compound	symmetry	system	theory	remark	result
orthorhombic manganese diphosphide (MnP2)	Pnnm	-	DFT-r2SCAN	-	shear modulus of elasticity 112 GPa; Young's modulus of elasticity 254 GPa
L10 FePt	P4/mmm	-	DFT-PBEsol	-	PBEsol magnetocrystalline anisotropy field, calculated self-consistently 26.1 T; κ (magnetic hardness, self-consistent DFT-PBEsol) 3.07; BH_max limit (SCF, PBEsol) 382 kJ/m³; magnetization μ_0M (PBEsol) 1.39 T
triclinic IrI2Br2	P-1	-	r2SCAN+rVV10	-	enthalpy of formation -0.23 eV/atom
hexagonal chromium dinitride (CrN2)	P-6m2	-	DFT-r2SCAN	-	net magnetic moment μ 0.00 μ_B/atom
tetragonal AgCu2SbS4	I-42m	(110) face	r2SCAN+rVV10	-	surface energy σ 0.50 J m⁻²
monoclinic RbSc3In3(NO2)F20	Pm	-	DFT-HSE06	-	theoretical bandgap 5.07 eV
cubic Sc2CdGa	Fm-3m	-	DFT-r2SCAN	the magnetic order is undecided	net magnetic moment μ 0.07 μ_B/atom
diamond (carbon)	-	-	r2SCAN+rVV10	-	net magnetic moment μ 0.00 μ_B/atom
MoSb	Pnma	-	r2SCAN+rVV10	-	net magnetic moment μ 0.00 μ_B/atom
tetragonal Al2Hf3N5	I4/mmm	-	DFT-r2SCAN	-	theoretical bandgap 0.00 eV
triclinic MgHfMn2	P1	-	DFT-r2SCAN	the magnetic order is undecided	max. atomic moment 3.63 μB; μ_0M_s 0.02 T; abs(P(EF)) 18 %; FM stabilisation energy against the most favourable competing order -143 meV per magnetic atom
monoclinic Cu2TaO4	P2_1/c	-	DFT-r2SCAN	-	crystal density 6.51 g/cc; energy above the convex hull of competing phases 32 meV per atom; cohesive energy per atom 5.72 eV/atom
tetragonal Ba4Mn2TaSbO11F	I4mm	-	a test of r2SCAN's magnetic order (no splitting calculated)	not an altermagnet	HSE06-calculated average altermagnetic (AM) splitting of opposite-spin bands 0.000 eV
rhombohedral Ba2La2MgIr2O12	R-3	-	DFT-r2SCAN	-	enthalpy of formation -2.40 eV/atom
orthorhombic Sc2TiAl	Cmcm	-	DFT-r2SCAN	-	crystal density 3.41 g/cc; energy above the convex hull of competing phases 41 meV per atom; cohesive energy per atom 4.34 eV/atom; total density of states (TDOS) at EF 0.73 per eV per atom
trigonal Li2Mg3VMo6N12	P-31m	-	DFT-r2SCAN	the magnetic order is undecided	net magnetic moment μ 0.04 μ_B/atom